Simulation summary

We ran PBEsol on r2SCAN+rVV10 geometries on the 5-cation-layer unsupported (011) slab of polar Pmn2_1 HfO2 (indexed on a 3.4 × 5.1 × 3.8 Å cell, 1×2 cell, with 1 × (O²⁻ added on the positive face and O²⁻ taken off on the negative face) per 87 Å² cell) (remark: not checked against measurements) and found that its relative energy of the parent bulk polymorph, referenced to bulk monoclinic P21/c is 115.1 meV per cation.